{"compound": "Pd5Ag2Bi", "space_group": "#139", "system": "(101) surface", "method": "r²SCAN", "work function φ [eV]": 4.4}
{"compound": "TiGeSi", "space_group": "#63", "system": "(010) surface", "method": "r²SCAN", "work function φ [eV]": 4.2}
{"compound": "Fe6SiB2", "space_group": "#71", "system": "(100) surface", "method": "r²SCAN", "work function φ [eV]": 3.9}
{"compound": "MoRh2", "space_group": "#63", "system": "(100) surface", "method": "r²SCAN", "work function φ [eV]": 4.4}
{"compound": "Th2Tl", "space_group": "I4/mcm", "system": "(211) surface", "method": "PBEsol", "work function φ [eV]": 3.7}
{"compound": "ZnAl3", "space_group": "#221", "system": "(221) surface", "method": "r²SCAN", "work function φ [eV]": 4.1}
{"compound": "Co2SbTe", "space_group": "#187", "system": "(11-23) surface", "method": "r2SCAN+rVV10", "work function φ [eV]": 4.6}
{"compound": "Cr4Re", "space_group": "#87", "system": "(210) surface", "method": "r²SCAN", "work function φ [eV]": 4.6}
{"compound": "Ca2Pd6Sb", "space_group": "#225", "system": "(110) surface", "method": "r²SCAN", "work function φ [eV]": 4.1}
{"compound": "TmCoB", "space_group": "#129", "system": "(001) surface, no spin", "method": "r²SCAN", "work function φ [eV]": 3.4}
{"compound": "ThCu2Si2", "space_group": "#139", "system": "(112) surface", "method": "r²SCAN", "work function φ [eV]": 4.3}
{"compound": "AlB2-type lutetium diboride", "space_group": "#191", "system": "(11-21) surface", "method": "r²SCAN", "work function φ [eV]": 3.1}
{"compound": "Y4SbS2", "space_group": "#63", "system": "(130) surface", "method": "r2SCAN+rVV10", "work function φ [eV]": 3.1}
{"compound": "ZrGa3", "space_group": "#221", "system": "(111) surface", "method": "r2SCAN+rVV10", "work function φ [eV]": 4.3}
{"compound": "Sr2Mg7", "space_group": "#166", "system": "(11-20) surface", "method": "r²SCAN", "work function φ [eV]": 3.3}
{"compound": "ScCoAl", "space_group": "#63", "system": "(001) surface", "method": "r²SCAN", "work function φ [eV]": 2.9}